ZrAg5 (space group C2/m), (100) surface, 13.1 Å film | r2SCAN | nearest-neighbor distance averaged over all atoms 2.892 Å | distance between the top and bottom atomic planes of the slab 11.79 Å | minimum distance between any two atoms 2.867 Å
Cs₂CuBrCl₆ (space group I4/mmm, #139), (100)-oriented surface, 11.2-Å-thick slab | PBEsol | surface energy 0.1 J m⁻²
BeCdHgS₃ (space group P3m1, #156), neutral S antisite on the Hg site, 24-atom simulation cell | CAM-B3LYP | calculated energy gap between occupied and unoccupied states 3.643 eV | net spin magnetisation per cell 2 μB | largest local magnetic moment (spin contribution) 0.706 μB
Ni₂CuAl₃ (space group P4/mmm, #123), (110)-oriented surface, 6.1-Å-thick slab | HSE03 (remark: doubtful: it includes the strain energy of another functional's geometry) | surface energy 1.5 J m⁻²
AuSnAs (space group C2) | HISS | calculated band gap E_g 0.4 eV
MnFe₄PtNi₄ (space group P4mm, #99) | r2SCAN (remark: doubtful) | lowest ω_opt(Γ) (< 0 if imaginary) 54.95 cm⁻¹
In₂GaAs₂Sb (space group P3̄m1, #164) | r2SCAN | calculated band gap E_g 0.0 eV
Ba₄Mg₄Ag₄Al₃Ga (space group R3m, #160) | PBEsol | cell volume per atom 28 A^3/atom